Calculated properties

| Crystal | Space group | Case | Functional | Result |
|---|---|---|---|---|
| CaLaGaO4 | Pnma | - | r2SCAN | rms vibrational amplitude of calcium along a single axis at T = 0 K 0.046 angstrom; rms vibrational amplitude of lanthanum along a single axis at T = 0 K 0.033 angstrom; rms vibrational amplitude of gallium along a single axis at T = 0 K 0.038 angstrom; rms vibrational amplitude of oxygen along a single axis at T = 0 K 0.058 angstrom |
| BaSr2CaSb2O | I4mm, no. 107 | 600 K | r2SCAN+rVV10 | heat-carrier mean free path (median) 12 nm; median phonon group velocity (heat-carrying modes) 2.1 km/s; median relaxation time τ of the heat carriers 5.1 ps |
| EuZnSbF | P4/nmm, no. 129 | - | r2SCAN | mean phonon frequency ⟨ω⟩ for Eu atoms 85 cm-1; mean phonon frequency ⟨ω⟩ for Zn atoms 118 cm-1; mean phonon frequency ⟨ω⟩ for Sb atoms 113 cm-1; mean phonon frequency ⟨ω⟩ for F atoms 224 cm-1 |
| zinc-blende AlSb | - | holes | PBEsol on HSE06 bands + spin-orbit coupling | drift mobility at room temperature 530 cm²/Vs; density-of-states-weighted mobility at room temperature 250 cm²/Vs; diffusivity at room temperature 14 cm²/s; carrier momentum relaxation time τm at room temperature 120 fs; percentage of resistivity due to acoustic-phonon scattering, rounded to the nearest 5 percent 30; conductivity effective mass at room temperature 0.39 m_e |